First-principles data

## Ba4La3YTe8 [R-3m], Ca substituting for Ba (site 1 of 2), 1 in 8
r²SCAN results
a-axis lattice constant: 9.343 angstrom
unit cell dimension c: 23.57 angstrom
⟨d⟩ from the doped site to its 6 NNs: 3.363 angstrom
relative change in volume per atom: -1.309 %